We ran r2SCAN+rVV10 on the reaction Hf(NEtMe)4 → C12H31HfN4* + H* (by C-H scission; Hf(NEtMe)4 = tetrakis(ethylmethylamido)hafnium) at a full inhibitor layer of trimethoxy(propyl)silane (bound by Si(nPr)(OMe)3 → SiC5H13O2* + CH2O* + ½ H2; 2.0 per nm²) on clean (110) surface of tungsten (supercell area of 1.48 nm²) (remark: an unconfirmed saddle; the inhibitors move aside, over an unknown barrier) and found that its reacting C–H bond distance at the saddle point is 1.74 Å, its reacting H–W bond distance at the saddle point is 2.05 Å and its reacting C–W bond distance at the saddle point is 3.31 Å.

When the Rh(Me-amd)(CO)₂/O₃ process for thermal Rh ALD on Rh(111) (doses: 10 Pa for 2 s then 100 Pa for 10 s, with 5 s purges, Me-amd: N,N'-dimethylacetamidinate) is calculated with a mean-field microkinetic model on RPBE//rev-vdW-DF2 (worse than guessing on published processes) (remark: this model missed its lab check; the model has no sink for the precursor's carbon, so any that stays limits growth; the window has gaps), the minimum temperature of the ALD window, scanned from 50 to 400 °C is 75 °C.

When F_i in low-density a-InGaZnO₄ (ρ = 5.53 g/cm³) (fluoride site at q = -1, bond lengths F–Ga 2.01 Å and F–In 2.26 Å, E_F at the CBM, referenced to ½F₂) is calculated with DD-PBE0 (remark: a learned potential made the glass; not checked against measurements; one site in one model), the E^f (q = -1) is -3.83 eV.

When gaseous Al(OH)2 (name: dihydroxoaluminium) is calculated with ωB97M-V//ωB97X-D3(BJ), the energy of the optimised anion relative to the vertically formed anion is -0.28 eV.

When Re_W+V_Se defect complex in free-standing 2H-WSe₂ single layer is calculated with dielectric-dependent range-separated hybrid r2SCAN, the q at E_F = E_VBM + E_g/2 is 0.00 e, the most positive thermodynamically stable charge is 1 e and the most negative stable charge state is -1 e.

When the bcc W(110) / C2/m CuAl(010) junction (bottom-up sequence, lattice matching 19:2 (surface cells), largest strain 0.4%, in-plane rotation of close-packed rows 2° per successive crystal) is calculated with r2SCAN + Landauer transport (remark: this method missed its lab check on sharp joins of pure metals; an idealized interface), the RA product is 2.90 fΩ m², the electron reflection coefficient R (mean), bottom W side incidence is 71.1 %, the mean electron reflection probability for incidence from the upper CuAl is 63.2 % and the ballistic Landauer conductance per unit area is 0.2314 ×10¹⁵ S/m².

When a N-on-O substitution in rhombohedral lanthanum aluminate (ground-state configuration in each charge state) is calculated with HSE06 hybrid DFT (remark: rough, as the host's stress is far from linear; not checked against measurements), the pressure coefficient of ε(+3/0) − E_V is -24 meV/GPa and the pressure coefficient of the (+3/0) transition level relative to the conduction band, as depth below the CBM is 15 meV/GPa.

When atomic Si adsorbed on Si-terminated C49-TiSi2(021) (axes a < c < b) is calculated with optB88-vdW//rev-vdW-DF2 (remark: the same calculation in rev-vdW-DF2 missed its lab check), the ΔE_f [SiH₄(g)/H₂(g) reference] is -0.13 eV.

When the reaction CH3CCH* → CH3CC* + H* on Ru(0001) is calculated with harmonic transition-state theory on rev-vdW-DF2 (remark: this method missed its lab check on barriers), the log10 of the forward rate constant in s⁻¹ at 200 °C is 7.7, the log10 of the forward rate constant in s⁻¹ at 300 °C is 8.7, the log10 of the forward rate constant in s⁻¹ at 400 °C is 9.4, the log10 of the reverse rate coefficient in s⁻¹ per surface site at 300 °C, for unit coverages of the reacting species is 6.8 and the common logarithm of the reaction probability per molecule striking the surface from the gas at 300 °C is 0.0.

When an O₂Ge-back-bonded Ge dangling bond near the GeO₂/Ge(001) interface of model 2 (1.1 Å into the amorphous GeO2 from interface 1, total charge 0, reaction: Ge• + HF → Ge-F + H) is calculated with HSE06 hybrid DFT (remark: one path at one site in one model; a route with other bond changes is lower; an end point may not be fully relaxed; more than one step, with one saddle converged; not checked against measurements), the activation energy of the reverse reaction is 0.74 eV.

When a free-standing (001) film of 5 cation layers cut from polar orthorhombic (Pca21) ZrO2 (polar axis c, bare, faces named by its polarization as cut) is calculated with PBEsol on r2SCAN+rVV10 geometries (remark: not checked against measurements; the film left that phase as it relaxed, and what it became depends on the search), the surface excess energy per unit area relative to the parent crystal, averaged over both sides is 1.712 J/m², the ΔE_tot w.r.t. the bulk P21/c phase is 622.6 meV per cation and the vacuum level difference between the polar faces (positive minus negative) is -0.20 eV.

We ran LC-ωPBE-D3(BJ)/SMD//B3LYP-D4 with no outer waters on the aqueous equilibrium [B(OH)4]⁻ + H2O2 ⇌ [B(HO2)(OH)3]⁻ + H2O (ligand, in any protonation state: peroxide) (remark: not checked against measurements, and ωB97M-V/SMD's mean absolute error on binding constants is 8.1 log units) and found that its log_10 K (25 °C) is 2.7.